Simulation summary

With r²SCAN ΔSCF on HSE06 geometries, we obtain for a Si atom (bonded to 2 O at 1.62 to 1.79 Å and 2 C at 1.82 to 1.83 Å; 1.7 Å from the defect's centre; 0.8 Å into the 4H-SiC from the interface) at a C vacancy (charge +2; 0.8 Å into the 4H-SiC from the interface) in a stack of SiO2-covered 4H-SiC(11-20) (remark: atoms' shifts narrowly missed their lab check; one small model of the interface; atoms move off their sites; the frozen core made Si's shifts 12% too large in test molecules) a core-level Si 2p binding-energy shift (relative to the mean line inside the 4H-SiC without the defect) of 2.67 eV.